DFT results

Formula & Theory & Remark & Transition-state energy relative to the adsorbed reactant [eV] \\
\hline
CH3C(C)CHC(C)C* dissociation into CH3C(C)CHCC* and C* on Ru(0001) & optB88-vdW//rev-vdW-DF2 & the same calculation in rev-vdW-DF2 missed its lab check & 0.90 \\